r2SCAN meta-GGA run on Bi7Ta3O18 (C2/m) finished: O 2p orbital occupancy per atom = 5.0, O 2p-band center vs. VBM (occupied states) = -2.91 eV
r2SCAN+U run on RaMn₂O₃ (Immm, orthorhombic) finished: Mn 3d orbital occupancy per atom = 5.2, Mn 3d-band center vs. VBM (occupied states) = -2.80 eV, O 2p orbital occupancy per atom = 5.3, O 2p-band center vs. VBM (occupied states) = -3.26 eV
r2SCAN meta-GGA run on Sc3ZnO (P63/m) finished: Sc 3d orbital occupancy per atom = 1.9, occupied Sc 3d band centre relative to EF = -1.73 eV, Zn 3d orbital occupancy per atom = 9.9, occupied Zn 3d band centre relative to EF = -6.90 eV, O 2p orbital occupancy per atom = 5.0, occupied O 2p band centre relative to EF = -6.55 eV
r2SCAN meta-GGA run on Y₂MgPt₃Si₄ (P-4m2, tetragonal) finished: Y 4d orbital occupancy per atom = 2.2, occupied Y 4d band centre relative to EF = -2.78 eV, Pt 5d orbital occupancy per atom = 9.0, occupied Pt 5d band centre relative to EF = -4.54 eV, Si 3p orbital occupancy per atom = 3.1, occupied Si 3p band centre relative to EF = -3.84 eV